Simulation summary

DFT (PBEsol) predicts that Cs$_2$CuAuCl$_6$ (space group I4/mmm) has a heat of formation of -1.2 eV atom⁻¹. PET-MAD-S 1.6 (machine-learned potential) predicts that Ti$_6$MnCo (space group Pmmm) has an energy relative to the I4/mmm ordering of -0.745 meV atom⁻¹.